DFT results

Gd3Pd4Bi8 (space group Pbam) was studied in PBE+U, where its heat of formation equals -0.54 eV atom⁻¹.

Within PBE+D3(BJ), SrAl2B2O7 (space group R32) is found to have a heat of formation of -2.83 eV atom⁻¹.

SiH4 (space group Cmcm) was studied in DFT (LDA), where its heat of formation equals 0.25 eV atom⁻¹.

Within DFT-PBEsol, ScYAl2N4 (space group P2/m) is found to have a heat of formation of -1.51 eV atom⁻¹.

Within MACE-MPA-0 (machine-learned potential), K2NiF4-type Ba2ZrO4 is found to have a heat of formation of -3.19 eV atom⁻¹.

Within DFT-PBEsol, SrBaRhO4 (space group I4mm) is found to have a heat of formation of -2.04 eV atom⁻¹.

Within MACE-MPA-0 (machine-learned potential), HfW4C5 (space group P-6m2) is found to have a heat of formation of -0.13 eV atom⁻¹.

TiTaC2 (space group P63mc) was studied in DFT-PBEsol, where its heat of formation equals -0.25 eV atom⁻¹.

Within DFT-PBEsol, Y2HfGeO7 (space group Cm) is found to have a heat of formation of -3.15 eV atom⁻¹.

CSi13 (space group R3) was studied in DFT (LDA), where its heat of formation equals 0.05 eV atom⁻¹.

TiSi3O8 (space group P3m1) was studied in DFT-PBE (remark: doubtful: it includes the strain energy of another functional's geometry), where its heat of formation equals -2.83 eV atom⁻¹.

SnTi2N2O (space group I4mm) was studied in MACE-MPA-0 (machine-learned potential), where its heat of formation equals -1.26 eV atom⁻¹.

Within DFT-PBE, W6Ag (space group Fmmm) is found to have a heat of formation of 0.19 eV atom⁻¹.

AuVOSe (space group Pmm2) was studied in DFT-PBEsol, where its heat of formation equals -0.68 eV atom⁻¹.

LaMnCuGe2 (space group I-4m2) was studied in DFT-PBE, where its heat of formation equals -0.50 eV atom⁻¹.

Within DFT-PBE, BaSrHfZrO6 (space group F-43m) is found to have a heat of formation of -3.28 eV atom⁻¹.